{"compound": "L12 PtNi3", "method": "LDA", "magnetic moment [μB/atom]": 0.52, "lab value": "saturation moment per atom 0.38 μB (Cu3Au type (L1_2), ordered, annealed, ordered; extrapolated to 0 K)"}
{"compound": "hexagonal LaCo2", "space_group": "P6/mmm", "system": "(11-20) slab, 7.8 Å slab", "method": "AM05", "magnetic moment [μB/atom]": 0.61}